First-principles data

Crystal, System, Theory, Remark, Result
silver substituted for silicon at the Σ11 (113)[11̄0] symmetrical tilt grain boundary in fluorite-structured CoSi₂, "solute at the Si site with the most free volume, 1 atom per 0.94 nm²", r2SCAN, not checked against measurements, E_seg relative to a substitutional site in bulk CoSi₂ (negative if bound) -1.50 eV
S substituting for Co at the coincidence interface of Si-terminated CoSi2(111) with Ta-terminated WC-type TaN(0001), "A = 0.86 nm² per solute, coincidence lattice of 7:12 surface meshes, azimuthal rotation 10.9°, TaN strained by -2.2% and -2.2%", r2SCAN, "not checked against measurements; an idealized interface, with no sites tried inside the TaN", "ΔE_seg for the lowest-energy segregation site, bulk CoSi₂ substitutional reference (negative = attractive) -0.08 eV"
Ru substituting for Co at the coincidence interface of Si-terminated CoSi2(111) with β-Si3N4(0001), "substituting on the most open Co site, one solute atom per 0.49 nm², matched at 4:1 surface cells, rotated by 0°, Si₃N₄ strained by -1.2% and -1.2%", r2SCAN, "not checked against measurements; an idealized interface, with no sites tried inside the Si3N4", E_seg relative to a substitutional site in bulk CoSi₂ (negative if bound) -1.11 eV
As incorporated on the Si sublattice where Si-terminated CoSi₂(111) meets Ti(0001) in a coincidence lattice, "substituting on the most compressed Si site, one solute atom per 0.86 nm², matched at 7:12 surface cells, rotated by 10.9°, Ti strained by -2.2% and -2.2%", r2SCAN, "not checked against measurements; an idealized interface, with no sites tried inside the Ti; the partner has distorted; the host has moments that may be an artifact; the interface was relaxed in a higher electronic state", E_seg relative to a substitutional site in bulk CoSi₂ (negative if bound) -0.13 eV
Cl substituting for Co at the coincidence interface of Si-terminated CoSi2(111) with N-terminated wurtzite AlN(000-1), "substituting on the most compressed Co site, one solute atom per 1.10 nm², matched at 9:13 surface cells, rotated by 13.9°, AlN strained by 0.7% and 0.7%", r2SCAN, "not checked against measurements; an idealized interface, with no sites tried inside the AlN", E_seg relative to a substitutional site in bulk CoSi₂ (negative if bound) -0.46 eV